Calculations on the band of the Si-O stretch of OH bonded to Si (mixed with the motion of the slab's own bonds; the higher in wavenumber of 2 such; 2 modes per cell) at the reacting site after the step O-SiMe3* + SiCl4 → O-SiCl3* + SiMe3Cl (earlier: SiMe3(NMe2) binds at O-H and loses NMe2 as HNMe2) on (101)-oriented alpha-cristobalite SiO2 with 4.9 Q3 Si-OH surface sites per nm² (1.6 nm² cell) with HSE06-D3(BJ) (remark: the product may have lower forms) yield an average length of the bonds undergoing the stretching vibration of 1.614 angstrom. With r2SCAN+rVV10, we obtain for the band of the N-H stretch of NH bonded to Hf and Si (one mode per cell) at the reacting site after the step N-H* + Hf(NMe2)4 → N-Hf(NMe2)3* + HNMe2 on NH2/NH-terminated amorphous Si3N4 (4.3 NH2/nm², 4.3 NH/nm²) (1.2 nm² cell) (remark: one small patch, and a learned potential made the glass; the product may have lower forms) an average length of the bonds undergoing the stretching vibration of 1.019 angstrom and a Cartesian interatomic force constant along the bond of 39.7 eV/Å². Calculations on the band of the antisymmetric C-H stretch of CH3 bonded to Ga (4 modes per cell) at the reacting site after the step Ga(CH3)3(g) → Ga(CH3)2* + CH3* (at two bonded surface atoms (bare Si and bare Si)) on otherwise H-terminated Si(110) (1.3 nm² cell) with rev-vdW-DF2 (remark: the product may have lower forms) yield an average length of the bonds undergoing the stretching vibration of 1.101 angstrom.